Computed values

parallel bilayer MoS₂ on the sliding pathway with initial state AbA BcB and final state AbA CaC, sites lettered from the bottom, anions in capitals / r2SCAN+rVV10 / lattice constant (fixed at the lone layer's): 3.171 Å / change in the electrostatic potential step (vacuum above minus below): 108.0 mV / switchable 2D polarization (half the magnitude of the change in the vertical dipole per area): 0.478 pC/m
parallel bilayer WSe₂ on the sliding pathway with initial state AbA BcB and final state AbA CaC, at +1% biaxial strain, sites lettered from the bottom, anions in capitals / r2SCAN+rVV10 (remark: not checked against measurements) / lattice constant (fixed at the lone layer's with this strain): 3.336 Å / change in the electrostatic potential step (vacuum above minus below): 101.0 mV / switchable 2D polarization (half the magnitude of the change in the vertical dipole per area): 0.447 pC/m / interlayer binding energy: 21.01 meV/Å² / sliding barrier: 15.12 meV per unit cell / sliding barrier per area: 1.568 meV/Å²
stack of α-In2Se3-type Ga2Se3 (fourfold side up), α-In2Se3-type Ga2Se3 (fourfold side down) and α-In2Se3-type Ga2Se3 (fourfold side down) (bottom to top) in AcBbA BcCaB CaAbC stacking, sites lettered from the bottom, anions in capitals / optB86b-vdW (remark: not checked against measurements) / lattice constant (fixed at the lone layer's): 3.800 Å
a 5-layer stack of WS2 in AbA BcB CaC AbA BcB stacking, sites lettered from the bottom, anions in capitals / DFT-LDA (remark: not checked against measurements) / lattice constant (fixed at the lone layer's): 3.131 Å / electrostatic potential step (vacuum above minus below): -316.3 mV / out-of-plane 2D polarization (positive upward): -2.801 pC/m
3-layer stack of BN in Ab Bc Cb stacking, sites lettered from the bottom, anions in capitals / DFT-LDA (remark: not checked against measurements) / lattice constant (fixed at the lone layer's): 2.489 Å / electrostatic potential step (vacuum above minus below): 149.9 mV / out-of-plane 2D polarization (positive upward): 1.327 pC/m
a parallel bilayer of InSe sliding from AbbA BccB to AbbA CaaC stacking, at -1% biaxial strain, sites lettered from the bottom, anions in capitals / optB86b-vdW (remark: not checked against measurements) / lattice constant (fixed at the lone layer's with this strain): 3.982 Å / change in the electrostatic potential step (vacuum above minus below): 27.1 mV / switchable 2D polarization (half the magnitude of the change in the vertical dipole per area): 0.120 pC/m / 2D elastic constant C11 of one layer: 56.0 N/m / 2D elastic constant C12 of one layer: 16.4 N/m
a stack of MoSe2, WSe2 and WSe2 (bottom to top) in AbA BcB AbA stacking, sites lettered from the bottom, anions in capitals, strained to a common lattice / r2SCAN+rVV10 (remark: not checked against measurements) / lattice constant: 3.303 Å / biaxial strain of the MoSe2 layer: 0.02 % / biaxial strain of the WSe2 layer: -0.01 % / interlayer binding energy (per interface): 21.56 meV/Å² / electrostatic potential step (vacuum above minus below): 35.0 mV / out-of-plane 2D polarization (positive upward): 0.310 pC/m
stack of α-In2Se3 (fourfold side down), α-In2Se3 (fourfold side down) and α-In2Se3 (fourfold side up) (bottom to top) in AbBcA BaAcB AcBbA stacking, sites lettered from the bottom, anions in capitals / optB86b-vdW (remark: not checked against measurements) / lattice constant (fixed at the lone layer's): 4.047 Å
monolayer WS₂ sandwiched between two MoS₂ monolayers in the AbA BaB AbA configuration, sites lettered from the bottom, anions in capitals, strained to a common lattice / rev-vdW-DF2 (remark: not checked against measurements) / lattice constant: 3.166 Å / interlayer binding energy (per interface): 22.70 meV/Å² / electrostatic potential step (vacuum above minus below): 0.0 mV / out-of-plane 2D polarization (positive upward): 0.000 pC/m
antiparallel PtSe₂ bilayer undergoing an interlayer translation from the AbC AcB to the AbC BaC registry, under a vertical pressure of 2 GPa, sites lettered from the bottom, anions in capitals / DFT-LDA (remark: not checked against measurements) / lattice constant (fixed at the lone layer's): 3.679 Å / change in the electrostatic potential step (vacuum above minus below): -255.1 mV / switchable 2D polarization (half the magnitude of the change in the vertical dipole per area): 1.129 pC/m / sliding barrier: 56.39 meV per unit cell / sliding barrier per area: 4.812 meV/Å² / peak interlayer shear stress: 1134 MPa
a 4-layer stack of MoSe2 in AbA BcB CaC BcB stacking, sites lettered from the bottom, anions in capitals / r2SCAN+rVV10 / lattice constant (fixed at the lone layer's): 3.302 Å / electrostatic potential step (vacuum above minus below): -49.7 mV / out-of-plane 2D polarization (positive upward): -0.440 pC/m
antiparallel HfS₂ bilayer undergoing an interlayer translation from the AbC AcB to the AbC BaC registry, at +4% biaxial strain, sites lettered from the bottom, anions in capitals / DFT-LDA (remark: not checked against measurements) / lattice constant (fixed at the lone layer's with this strain): 3.707 Å / change in the electrostatic potential step (vacuum above minus below): -16.6 mV / switchable 2D polarization (half the magnitude of the change in the vertical dipole per area): 0.074 pC/m / sliding barrier: 11.52 meV per unit cell / sliding barrier per area: 0.968 meV/Å² / peak interlayer shear stress: 229 MPa